Simulation summary

compound	symmetry	system	method	remark	result
W6GaInTe6	Pm	-	r2SCAN	-	area-weighted mean surface energy from the Wulff construction 0.14 J/m2; fractional area of the dominant set of symmetry-equivalent faces on the Wulff polyhedron 32 %; flatness of the equilibrium crystal shape 1.04; elongation of the Wulff shape 9.73; sphericity of the Wulff shape 0.58; formation energy of a 5-nanometer particle -0.016 eV atom⁻¹
(110)-oriented Al3Ga2Rh4 surface	I4/mmm	-	r2SCAN	-	work function Φ 4.81 eV
(001)-oriented AuAgPt4 surface	C2/m	-	RPBE	-	DFT-RPBE adsorption energy E_ads of C 4.53 eV; ΔE_ads(CH3) at the RPBE level 1.05 eV; ΔE_C* − ΔE_CH3* from RPBE 3.48 eV
Y2Ca2Te5	P-3m1	element: Te	r²SCAN+rVV10	-	E_f(V_Te) at the surface 3.72 eV
DyBO3	R-3c	-	HSE06	4f levels left out	calculated minimum direct energy gap 7.09 eV
SnCoPa	F-43m	elements: metals	r2SCAN	another defect is cheaper	energy cost of the most favourable interchange of two atoms of different species 4.15 eV
(001)-oriented AsP surface	Pnma	-	r²SCAN+rVV10	-	surface energy 0.13 J/m2
CoSn-type TlPt	-	-	r2SCAN	-	shear modulus 39 GPa; modulus of elasticity in tension 105 GPa
Sr2CoSb2	I-42d	-	r²SCAN+rVV10	-	maximum local magnetic moment 2.08 μB; μ_0M_s 0.00 T
BiK3Cl6	P2_1/c	-	HSEsol	-	heat of formation -1.72 eV atom⁻¹
β-CsBiS2	P21/c	-	r2SCAN	-	shear modulus 9 GPa; modulus of elasticity in tension 23 GPa
C8O15S	P1	-	r²SCAN+rVV10	-	shear modulus 4 GPa; modulus of elasticity in tension 10 GPa
(30-1)-oriented InCoTe2 surface	C2	-	r²SCAN+rVV10	-	surface energy 0.51 J/m2
MgSb2	Immm	(013) surface	r²SCAN+rVV10	-	work function Φ 4.57 eV
AgMnSn6O16	Pmmm	-	r2SCAN	the magnetic order is undecided	magnetic moment per atom 0.13 μB per atom
Mg10Sb2Te7	I-4m2	-	HSE06	-	calculated minimum direct energy gap 2.16 eV; calculated SOC-corrected band gap 1.96 eV
CdLuAsSe	Pnma	neutral vacancy on the Se sublattice	r²SCAN+rVV10	-	M_tot(with vacancy) − M_tot(pristine) 0.00 μB
Pd37Se30	Pm-3m	-	r2SCAN	-	incompressibility 113 GPa
Ni2SiO4	Fd-3m	(100) surface	r2SCAN	-	ionisation energy 6.48 eV
(110)-oriented InKS2 surface	I4/mcm	against: water	band alignment (HSE06, as a correction to r²SCAN+rVV10)	about 2.7 eV less on a face of like energy	CBM energy above the H⁺/H₂ level at pH 7 (HSE06) 3.20 eV
Ni2Co	P6_3/mmc	-	r2SCAN	-	shear modulus 96 GPa; modulus of elasticity in tension 251 GPa
SrNd2Ga2O7	Cc	-	r2SCAN	-	shear modulus 78 GPa
Hf4Sc6C8Sb	P2/m	interstitial He atom	r2SCAN	-	binding energy of a single interstitial He atom -0.35 eV; excess volume of the cell with one added He atom over the pristine cell 3.0 Å³; Δμ_tot of the cell upon incorporation of a single He atom 0.00 μB
Zr6FeBr12	R-3	-	r²SCAN+rVV10	-	cell volume per atom 27.4 A^3/atom
(02-21)-oriented rhombohedral germanium selenide surface	R3m	-	r²SCAN+rVV10	-	surface energy 0.48 J/m2
(001)-oriented Al15ZrHfPa3Lu20C32 surface	P1	-	RPBE	-	DFT-RPBE adsorption energy E_ads of C 2.77 eV
B4ON3F	Pnma	-	r²SCAN+rVV10	-	theoretical density 2.39 g/cm^3; formation energy ΔE_cp relative to the most competing phases 30 meV atom⁻¹; cohesive energy E_c 6.66 eV atom⁻¹
TaBa2As3	Pnma	-	r²SCAN+rVV10	-	heat of formation -1.09 eV atom⁻¹
Ta5PaBa3O18	P321	-	r2SCAN	-	cell volume per atom 16.2 A^3/atom
Sr2BaCsGe4	Pmmn	-	r2SCAN	-	shear modulus 19 GPa; modulus of elasticity in tension 46 GPa
Cs2GeAs2	Ibam	-	rev-vdW-DF2	-	magnetic moment per atom 0.00 μB per atom
Ca5La6Ga18O6SeS36	P1	-	HSE06	-	theoretical density 3.75 g/cm^3